When the gas-phase electron-impact dissociative ionization IrClBr$_{2}$ + e⁻ → Br⁺ + IrClBr + 2e⁻ is calculated with PBE0-D3(BJ)//ωB97X-D3(BJ) (remark: not checked against measurements), the thermochemical threshold energy at 0 K is 13.90 eV.
When H$_{2}$O* + Cl* → HCl* + OH* on Si-terminated RhSi(011) (MnP-type, b < a < c) is calculated with harmonic transition-state theory on RPBE//rev-vdW-DF2, the log10 of the backward rate constant in s⁻¹ (300 °C, per site at unit coverages) is 10.0.
We ran rev-vdW-DF2//r2SCAN+rVV10 on the reaction [C5H14NSi]* + HfCpCl3 → Cl* + [C5H14NSi]Hf(C5H5)Cl2* (HfCpCl3 = trichloro(cyclopentadienyl)hafnium) at a full inhibitor layer of (dimethylamino)trimethylsilane (bound by SiMe3(NMe2) → SiC5H14N* + ½ H2; 1.9 per nm²) on bare Ru(0001) (1.57 nm² cell) (remark: not checked against measurements; an unconfirmed saddle) and found that its transition-state energy (relative to the separated reactants) is 0.81 eV and its activation barrier (from the adsorbed state) is 1.26 eV.
When an O atom (neighbours Ga at 1.80 Å (which has 4 O), Ga at 1.86 Å (4 O), Zn at 1.96 Å (4 O); 3.42 Å from the defect) at interstitial H (charge -1; as H on metal; nearest metals Zn at 1.7 Å, Zn at 1.8 Å, Ga at 2.2 Å, Zn at 2.9 Å and Zn at 3.1 Å) in amorphous In-Ga-Zn oxide (In:Ga:Zn = 1:1:2) is calculated with r2SCAN ΔSCF (remark: not checked against measurements; a learned potential made the glass; usually not the lowest form at this charge; includes a lasting rearrangement of the glass; without the cell's charged background, about 0.2 eV higher per unit of positive charge), the core-level O 1s binding-energy shift (relative to its element's mean in the defect-free film) is 0.35 eV.